First-principles data

[DFT (PBE)] TlI (space group I4/mmm), neutral I vacancy, under +1% of biaxial strain in the (001) plane, 32-atom cell, I-rich (remark: doubtful): defect formation enthalpy ΔH_f = 2.73 eV
[r2SCAN+rVV10] NbSe₈W₃ (space group Pmm2, #25), neutral W-site vacancy (V(W)) (site 3 of 3), 24-atom supercell, referenced to the pure elements: defect formation enthalpy ΔH_f = 3.67 eV
[DFT (PBE)] Mg₂STe₂Zn (space group P3m1, #156), neutral Te-site vacancy (V(Te)) (next to 4 Mg), 24-atom supercell, referenced to the pure elements: defect formation enthalpy ΔH_f = 3.18 eV
[r2SCAN+rVV10] WMo3Te8 (space group Imm2), neutral Mo vacancy (site 1 of 2), 24-atom cell, from the pure elements (remark: doubtful: it includes the strain energy of another functional's geometry): defect formation enthalpy ΔH_f = 3.49 eV
[PET-OMat-S (machine-learned potential)] Ge₂MoSi₄W₂ (space group Cm, #8), neutral Si-site vacancy (V(Si)) (next to 5 Ge and 5 W), 27-atom supercell, referenced to the pure elements: defect formation enthalpy ΔH_f = 1.58 eV
[PET-MAD-S 1.6 (machine-learned potential)] SeSnTeZn (space group R3m, #160), neutral Se-site vacancy (V(Se)), 28-atom supercell, referenced to the pure elements (remark: doubtful: it includes the strain energy of another functional's geometry): defect formation enthalpy ΔH_f = 2.42 eV
[DFT (PBEsol)] ordered Ge₁.₅Si₁.₅N₄ (space group R3̄m, #166), neutral antisite Ge on the Si sublattice (Ge(Si)) (4-fold site), 28-atom supercell, referenced to the pure elements: defect formation enthalpy ΔH_f = 2.00 eV
[MACE-MPA-0 (machine-learned potential)] Fe2ZnHgSb4 (space group P-3m1), neutral Zn-on-Sb antisite (site 3 of 4), 48-atom cell, from the pure elements: defect formation enthalpy ΔH_f = 0.52 eV